Simulation summary

[r2SCAN meta-GGA] bare monoclinic HfO2(-111) slab, one impact of a neutral 25 eV Ar atom, θ = 55°, impact parameters 1.80 Å to Hf at 1.2 Å below the top and 1.58 Å to O at 0.4 Å below the top, T = 0 K, snapshot at maximum force on the projectile (remark: not checked against measurements; one trajectory, not a mean): E_pot − E_pot(slab at rest, projectile at ∞) = 9.66 eV